Simulation summary

LaAu5 (space group F-43m) by vdW-DF-C09 → ν (Hill average) 0.369, aggregate compressional wave velocity VP 3.660 km s⁻¹, polycrystalline transverse sound velocity 1.668 km s⁻¹, elastic-constant Debye temperature TD 207.4 K
Ba3Ag2Bi4 (space group C2/m, #12), same cell size and shape as Ba3Ag2Sb4 by PET-MAD-S 1.6 (machine-learned potential) → ν (Hill average) 0.367, aggregate compressional wave velocity VP 2.159 km s⁻¹, polycrystalline transverse sound velocity 0.989 km s⁻¹, elastic-constant Debye temperature TD 103.1 K
SrPd5 (space group F-43m, #216) by r²SCAN → ν (Hill average) 0.373, aggregate compressional wave velocity VP 4.114 km s⁻¹, polycrystalline transverse sound velocity 1.853 km s⁻¹, elastic-constant Debye temperature TD 237.4 K
K2PdH6 (space group Fm-3m, #225) by r²SCAN → ν (Hill average) 0.263, aggregate compressional wave velocity VP 3.578 km s⁻¹, polycrystalline transverse sound velocity 2.029 km s⁻¹, elastic-constant Debye temperature TD 272.7 K
Cs2SnF6 (cesium hexafluorostannate) (space group Fm-3m, #225) by PBEsol → ν (Hill average) 0.330, aggregate compressional wave velocity VP 2.276 km s⁻¹, polycrystalline transverse sound velocity 1.147 km s⁻¹, elastic-constant Debye temperature TD 138.7 K
BaBiS3 (space group Pm-3m, #221) by r²SCAN → ν (Hill average) 0.268, aggregate compressional wave velocity VP 4.155 km s⁻¹, polycrystalline transverse sound velocity 2.339 km s⁻¹, elastic-constant Debye temperature TD 254.0 K
cubic BaNbO3 by PBEsol → ν (Hill average) 0.273, aggregate compressional wave velocity VP 6.840 km s⁻¹, polycrystalline transverse sound velocity 3.822 km s⁻¹, elastic-constant Debye temperature TD 531.9 K
Ba4Al6O12Se (space group I-43m, #217) by r²SCAN → ν (Hill average) 0.301, aggregate compressional wave velocity VP 6.185 km s⁻¹, polycrystalline transverse sound velocity 3.297 km s⁻¹, elastic-constant Debye temperature TD 411.7 K
Mg4La4Li3CdIn4 (space group P-43m) by PBEsol → ν (Hill average) 0.273, aggregate compressional wave velocity VP 3.887 km s⁻¹, polycrystalline transverse sound velocity 2.171 km s⁻¹, elastic-constant Debye temperature TD 247.2 K
NbPt2 (space group Fd-3m, #227) by r²SCAN → ν (Hill average) 0.297, aggregate compressional wave velocity VP 5.100 km s⁻¹, polycrystalline transverse sound velocity 2.741 km s⁻¹, elastic-constant Debye temperature TD 357.8 K
TaSb (space group P213, #198) by r²SCAN → ν (Hill average) 0.310, aggregate compressional wave velocity VP 4.394 km s⁻¹, polycrystalline transverse sound velocity 2.304 km s⁻¹, elastic-constant Debye temperature TD 283.3 K
Lu4NO3 (space group Pm-3m), on the lattice of Sc4NO3 by HSE06 → ν (Hill average) 0.292, aggregate compressional wave velocity VP 6.305 km s⁻¹, polycrystalline transverse sound velocity 3.415 km s⁻¹, elastic-constant Debye temperature TD 511.0 K
double perovskite Ba2MoNiO6 (space group Fm-3m, #225) by PBEsol (remark: not the ground state) → ν (Hill average) 0.285, aggregate compressional wave velocity VP 6.001 km s⁻¹, polycrystalline transverse sound velocity 3.292 km s⁻¹, elastic-constant Debye temperature TD 468.4 K
LiNbIrAl (space group F-43m, #216) by r²SCAN → ν (Hill average) 0.266, aggregate compressional wave velocity VP 5.865 km s⁻¹, polycrystalline transverse sound velocity 3.312 km s⁻¹, elastic-constant Debye temperature TD 449.9 K
NbAg7 (space group Fm-3m, #225) by r²SCAN → ν (Hill average) 0.372, aggregate compressional wave velocity VP 3.898 km s⁻¹, polycrystalline transverse sound velocity 1.759 km s⁻¹, elastic-constant Debye temperature TD 227.4 K
Ne (neon) (space group Fm-3m, #225) by rVV10 → ν (Hill average) 0.297
C15 NbCo2 (space group Fd-3m, #227) by HSE12 → ν (Hill average) 0.327, aggregate compressional wave velocity VP 6.313 km s⁻¹, polycrystalline transverse sound velocity 3.201 km s⁻¹, elastic-constant Debye temperature TD 463.0 K [observed: Debye temperature 495 K (MgCu2 type, calorimetric, extrapolated to 0 K)]
LaAu4Ag (space group F-43m, #216) by r²SCAN → ν (Hill average) 0.423, aggregate compressional wave velocity VP 3.167 km s⁻¹, polycrystalline transverse sound velocity 1.159 km s⁻¹, elastic-constant Debye temperature TD 143.2 K
NbCo4Al (space group F-43m) by r²SCAN → ν (Hill average) 0.318, aggregate compressional wave velocity VP 6.702 km s⁻¹, polycrystalline transverse sound velocity 3.464 km s⁻¹, elastic-constant Debye temperature TD 506.2 K
WZn6 (space group Fm-3m, #225) by PBEsol → ν (Hill average) 0.294, aggregate compressional wave velocity VP 4.672 km s⁻¹, polycrystalline transverse sound velocity 2.524 km s⁻¹, elastic-constant Debye temperature TD 335.6 K
NbIrPb (space group F-43m, #216) by HSE06 → ν (Hill average) 0.338, aggregate compressional wave velocity VP 4.494 km s⁻¹, polycrystalline transverse sound velocity 2.225 km s⁻¹, elastic-constant Debye temperature TD 272.1 K, hole eff. mass (directional harmonic avg.) 0.649 m_0
NaBaHfNbO6 (space group F-43m) by PBEsol → ν (Hill average) 0.259, aggregate compressional wave velocity VP 6.985 km s⁻¹, polycrystalline transverse sound velocity 3.982 km s⁻¹, elastic-constant Debye temperature TD 555.9 K
CaPdSn (space group P21/c, #14) by r²SCAN → ν (Hill average) 0.380, aggregate compressional wave velocity VP 3.390 km s⁻¹, polycrystalline transverse sound velocity 1.493 km s⁻¹, elastic-constant Debye temperature TD 173.0 K
Ti7AlN2 (space group Fm-3m, #225) by LDA → ν (Hill average) 0.293, aggregate compressional wave velocity VP 7.981 km s⁻¹, polycrystalline transverse sound velocity 4.315 km s⁻¹, elastic-constant Debye temperature TD 600.8 K